{"compound": "θ-Al₂O₃", "system": "V_Al center, charge -1, spin 1, on the Al site with 4 O at a mean 1.77 Å, about C2h symmetry, nucleus: Al with 4 O at 1.75 to 1.80 Å, 3.12 Å from the atom with the most spin, mean of 4 alike", "method": "HSE06", "²⁷Al nuclear quadrupole coupling constant (NQCC) [MHz]": 5.85, "asymmetry parameter of the electric-field-gradient (EFG) tensor": 0.44, "net spin within the atom's Voronoi cell [electrons]": -0.001}